We ran DD-PBE0 on r2SCAN geometries on an extra K atom in amorphous ZnSnO3 (Fermi level at mid-gap) (remark: not checked against measurements; a learned potential made the glass) and found that its stable charge state q is 1 e.
We ran HSE06 on r2SCAN geometries on Ga-site Al at the 30° As-core Shockley partial in gallium(III) arsenide (GaAs) (F4̄3m) (Burgers vector 1/6⟨112⟩, line along ⟨110⟩, glide plane (111), core structure: glide set, with its core atoms paired along the line, one defect per 16.0 Å of line) (remark: not checked against measurements) and found that its most stable charge state at the dislocation core with the Fermi level at mid-gap is 0.00 e and its stable q (bulk site, EF − EV = Eg/2) is 0.00 e.
When palladium interstitial at the 30° Shockley partial in silicon (Si) (Fd3̄m) (Burgers vector 1/6⟨112⟩, line along ⟨110⟩, glide plane (111), core structure: glide set, with its core atoms paired along the line, one defect per 15.4 Å of line) is calculated with HSE06 on r2SCAN geometries (remark: not checked against measurements), the most stable charge state at the dislocation core with the Fermi level at mid-gap is 0.00 e and the stable q (bulk site, EF − EV = Eg/2) is 0.00 e.
We ran HSE06 on r2SCAN geometries on substitutional S on the P site at the P-core 90° Shockley partial in indium(III) phosphide (InP) (F4̄3m) (Burgers vector 1/6⟨112⟩, line along ⟨110⟩, glide plane (111), core structure: glide set, with the double-period reconstruction, one defect per 16.7 Å of line) (remark: not checked against measurements) and found that its most stable charge state at the dislocation core with the Fermi level at mid-gap is 1 e and its stable q (bulk site, EF − EV = Eg/2) is 1 e.
When an extra Y atom in hydrogenated amorphous carbon (a-C:H) with 36% H (Fermi level at mid-gap) is calculated with r2SCAN+rVV10 on r2SCAN geometries (remark: not checked against measurements; the glass is a bond-switching model; the cell was lower at charge 0, which isn't counted; an electronic state is unsure), the stable charge state q is 1 e.
We ran HSE06 on r2SCAN geometries on an additional molybdenum atom in the amorphous TiSi₂O₆ matrix (EF at midgap) (remark: not checked against measurements; a learned potential made the glass; a higher charge may be more stable) and found that its stable charge state q is 3 e.
When an extra Ir atom in hydrogenated amorphous silicon carbonitride (SiCN:H) with 21% H (Fermi level at mid-gap) is calculated with DD-PBE0 on r2SCAN geometries (remark: not checked against measurements; the glass is a bond-switching model; the guest binds to a flaw of the glass in some cells), the stable charge state q is 1 e.
We ran HSE06 on r2SCAN geometries on Zn interstitial at the As-core 30° Shockley partial dislocation in aluminum arsenide (AlAs) (F4̄3m) (Burgers vector 1/6⟨112⟩, line along ⟨110⟩, glide plane (111), core structure: glide set, with its core atoms paired along the line, one defect per 16.1 Å of line) (remark: not checked against measurements) and found that its most stable charge state at the dislocation core with the Fermi level at mid-gap is 0.00 e, its stable q (bulk site, EF − EV = Eg/2) is 2 e and its bulk defect level (+2/0) above Ev is 1.34 eV.
When Be_i at the mixed-type threading dislocation (b = a+c) in gallium(III) nitride (GaN) (P6₃mc) (Burgers vector b = 1/3⟨11-23⟩, ξ ∥ [0001], glide plane (11̄00), most stable core structure found, defect spacing of 10.4 Å along the dislocation line) is calculated with HSE06 on r2SCAN geometries (remark: not checked against measurements), the most stable charge state at the dislocation core with the Fermi level at mid-gap is 2 e, the stable q (bulk site, EF − EV = Eg/2) is 2 e and the core-site defect level (+2/0) above bulk Ev is 1.62 eV.
When an extra Ca atom in phosphosilicate glass with one P to eight Si (EF at midgap) is calculated with HSE06 on r2SCAN geometries (remark: not checked against measurements; the glass is a bond-switching model; no lower charge was tried), the stable charge state q is 2 e.
When substitutional Nb on the Si site at the Si-core 30° Shockley partial in silicon carbide (SiC) (F4̄3m) (Burgers vector 1/6⟨112⟩, line along ⟨110⟩, glide plane (111), core structure: glide set, with its core atoms paired along the line, one defect per 12.3 Å of line) is calculated with HSE06 on r2SCAN geometries (remark: not checked against measurements), the most stable charge state at the dislocation core with the Fermi level at mid-gap is 1 e, the stable q (bulk site, EF − EV = Eg/2) is 1 e and the core-site defect level (+1/0) above bulk Ev is 1.78 eV.
When an extra Sn atom in amorphous Zr2Al2O7 (Fermi level at mid-gap) is calculated with DD-PBE0 on r2SCAN geometries (remark: not checked against measurements; a learned potential made the glass), the stable charge state q is 4 e.
When P replacing N at an edge-type threading dislocation with an a-type Burgers vector in aluminum nitride (AlN) (P6₃mc) (Burgers vector 1/3⟨11-20⟩, line along [0001], glide plane (1-100), core structure: 4 ring, one defect per 10.0 Å of line) is calculated with HSE06 on r2SCAN geometries (remark: not checked against measurements), the most stable charge state at the dislocation core with the Fermi level at mid-gap is 0.00 e, the stable q (bulk site, EF − EV = Eg/2) is 0.00 e, the core-site defect level (+2/0) above bulk Ev is 1.74 eV, the bulk defect level (+2/+1) above Ev is 0.08 eV and the bulk defect level (+1/0) above Ev is 0.91 eV.
When phosphorus replacing germanium at the Shockley partial of 90° character in germanium (Ge) (Fd3̄m) (Burgers vector 1/6⟨112⟩, line along ⟨110⟩, glide plane (111), core structure: glide set, with the single-period reconstruction, one defect per 16.1 Å of line) is calculated with HSE06 on r2SCAN geometries (remark: not checked against measurements; an electronic state is unsure), the most stable charge state at the dislocation core with the Fermi level at mid-gap is -1 e, the stable q (bulk site, EF − EV = Eg/2) is 1 e and the core-site defect level (+1/-1) above bulk Ev is 0.37 eV.
When an additional silver atom in the amorphous In₂O₃ matrix (EF at midgap) is calculated with r2SCAN+rVV10 on r2SCAN geometries (remark: not checked against measurements; a learned potential made the glass), the stable charge state q is 1 e.
When an extra Ti atom in amorphous SiOₓ with x = 1.5 (Fermi level at mid-gap) is calculated with r²SCAN (remark: not checked against measurements; the glass is a bond-switching model; charge or spin leaves the guest in some cells), the stable charge state q is 1 e.